Formula  Symmetry  System  Method  Remark  Result
hexagonal BN  -  defect pair of C substituting for B and Si substituting for B, at the measured lattice, charge 0, atom: C with 3 N at 1.33 to 1.40 Å, part of the defect  r²SCAN ΔSCF  such values missed their lab check  C 1s BE shift due to initial-state effects, relative to the C-on-N defect at q = -1 8.70 eV
HCHO on ethylbenzene-modified Ru(0001) (1.3 ethylbenzene molecules nm⁻²)  -  1.59 nm² cell, PhEt: ethylbenzene  rev-vdW-DF2  this method missed its lab check on clean surfaces  adsorption energy (negative values indicate binding) -1.49 eV
non-crystalline In–Ga–Zn oxide with [In]:[Ga]:[Zn] = 4:1:1  -  Ga atom (bonded to 5 O; 2.38 Å from the defect) at an O vacancy holding two H (charge +2; as one H on metal and a hydroxyl; the missing O was bonded to 3 In; nearest metals In at 2.1 Å, In at 2.1 Å, In at 2.2 Å, In at 3.0 Å and In at 3.5 Å)  DFT (r2SCAN)  such values missed their lab check; a learned potential made the glass; the structure isn't a minimum in HSE06  ⁷¹Ga quadrupolar coupling constant C_Q 12.3 MHz; quadrupole asymmetry parameter η 0.27
HfO2  Pca21  F on O's site next to F on O's site, charge -1, spin 1/2, on the O site with 3 Hf at a mean 2.10 Å and the O site with 4 Hf at a mean 2.18 Å, about C1 symmetry, nucleus: Hf with 5 O at 2.10 to 2.21 Å and 2 F at 2.12 to 2.20 Å, 3.44 Å from the atom with the most spin  hybrid DFT (HSE06)  hardly checked against measurements for such a metal; this charge is never the stable one; the electron may be partly the host's own; the orbital term is left out, and may be large; the isotropic part lacks core polarization  ¹⁷⁷Hf Fermi contact hyperfine interaction 46.6 MHz; ¹⁷⁷Hf dipolar HFC A_dip (A∥ = A_iso + 2A_dip) -4.62 MHz
amorphous Ga-Zn mixed oxide with a molar Ga-to-Zn ratio of 2:1  -  O vacancy holding one H (charge 0; as H on metal; the missing O was bonded to 3 Ga; nearest metals Ga at 2.2 Å, Ga at 2.3 Å, Ga at 2.4 Å, Ga at 2.7 Å and Zn at 3.0 Å)  hybrid DFT (HSE06)  not checked against measurements; a learned potential made the glass  relative energy E_rel (zero at the mean of the two neighboring charge states, positive for a never-stable form) 1.40 eV
wurtzite AlN  P63mc  Sc on Al's site next to Sc on Al's site, charge 0, atom: N with 2 Al at 1.85 to 1.86 Å and 2 Sc at 2.03 to 2.06 Å, 2.0 Å from the defect  DFT (r2SCAN)  -  ground-state partial charge on nitrogen from Bader analysis -2.10 e; defect-induced change in the Bader charge on nitrogen 0.30 e
a shorted capacitor of tetragonal (P4mm) BaTiO3 (001) between Pt(001) electrodes  -  17 cation planes thick, ending in BaO, fcc Pt strained to fit the film, abrupt single-domain model, with Ca in place of all the outermost cations at its top interface, polarized away from the top interface, planes counted from the interface that the polarization points away from  r²SCAN+rVV10  not checked against measurements  average cation Bader charge in cation layer 1 1.56 e; average cation Bader charge in cation layer 2 2.29 e; average cation Bader charge in cation layer 3 1.56 e; average cation Bader charge in cation layer 4 2.28 e; average cation Bader charge in cation layer 5 1.56 e; average cation Bader charge in cation layer 6 2.28 e
O dangling bond (back-bonded to two Hf atoms) with added H near the amorphous HfO2/monolayer WS2 interface  -  a-HfO2 side of interface 2, d = 1.5 Å  r²SCAN+rVV10  one site in one model; a lower structure may be missing; not checked against measurements  ΔE of passivation with a H2 molecular reference at EF = E_midgap(1L WS2), negative = exothermic -1.61 eV